| Formula | System | Method | Remark | Coadsorption energy of the two molecules before reaction (negative = bound) [eV] | E_rxn, isolated reactants to isolated products [eV] | Reaction energy from the separated reactants to the separated products, at the best site found [eV] | Energy of the adsorbed products relative to the separated reactants, before desorption [eV] | Energy change on desorption of the gaseous product [eV] |
|---|---|---|---|---|---|---|---|---|
| silanol-terminated alpha-cristobalite SiO2 (101) surface, 4.9 OH nm⁻², all single silanols | etch step (*O)2SiF2 + HF(g) + H2O(g) → (*O)SiF3 + *OH + H2O(g) (HF breaking the Si-O back bond, with H2O as the proton's relay; once the site has reacted with 1 HF), surface unit cell of 1.63 nm² | r2SCAN+rVV10 | not checked against measurements | -1.32 | -0.43 | -0.50 | -1.08 | 0.65 |